Computed values

grain-boundary diffusion of Al along the Σ11 (113)[1-10] symmetric tilt boundary of fcc Rh / RPBE (remark: the same calculation in r2SCAN missed its lab check) / segregation energy from its most stable site in bulk Rh (negative if bound): -0.10 eV